Computed values

Calculations on a B atom (bonded to 4 H and B; 2.9 Å above the adsorbate-free surface's top heavy atom) of intact adsorbed B2H6 on bare (0001) β-Si$_{3}$N$_{4}$ (adsorbate coverage of 0.67 per nm²) with HSE06 ΔSCF on r²SCAN+rVV10 geometries (remark: not checked against measurements; the surface is metastable, as it has a lower form; at best metastable, as a reacted form is lower) yield a chemical shift ΔE$_{b}$ of the boron 1s binding energy relative to boron bonded to 4 hydrogen atoms and to boron in B$_{2}$H$_{6}$ vapour of -0.65 eV.

Calculations on the B$_\text{Si}$-Ge$_\text{Si}$ associate in 4H-silicon carbide (4H polytype, charge -1, on the Si site with 4 C at 1.89 to 1.90 Å, atom: B with 4 C at 1.74 to 1.79 Å, part of the defect) with PBEsol ΔSCF on r²SCAN geometries (remark: such values missed their lab check, which had only other elements) yield a B 1s core-level binding energy shift relative to substitutional B on the Si site in charge state -1 of -0.03 eV.

Calculations on a B atom (bonded to 3 Cl, and to O of the surface) of intact adsorbed BCl3 on (0001) face of AlN with three quarters of its outermost aluminum atoms bound to OH and the remainder to H$_{2}$O (adsorbate coverage of 1.00 per nm²) with r²SCAN ΔSCF on r²SCAN+rVV10 geometries (remark: not checked against measurements; the slab has an unscreened polarization field; the surface is metastable, as it has a lower form; a bond of the surface opens) yield a B 1s BE shift from B with 3 bonded Cl neighbors in BCl$_{3}$ vapor of -2.45 eV, an initial-state component of the B 1s binding energy shift with respect to B coordinated by 3 Cl atoms in gaseous BCl$_{3}$ of -1.29 eV and an electronic relaxation part of the boron 1s XPS shift, referenced to B attached to 3 Cl in BCl$_{3}$ vapour of -1.16 eV.

Calculations on S on N's site next to interstitial H in BN (F-43m) (charge 0, atom: B with 1 H at 1.14 Å, 3 N at 1.57 Å and 1 S at 2.00 Å, 1.1 Å from the defect) with PBEsol ΔSCF on r²SCAN geometries (remark: such values missed their lab check, which had only other elements) yield a B 1s core-electron binding energy shift (ΔCEBE) relative to the pristine lattice of -1.21 eV.